Ti3AlSi (Pm-3m) | GGA-PBEsol | N(E) within ~0.2 eV of E<sub>F</sub> 0.815 states/eV per atom
B<sub>2</sub>NP (P3m1, No. 156), +1% uniaxial strain along [1-100] | GGA-PBEsol | mean transverse strain ε<sub>trans</sub> -0.137 %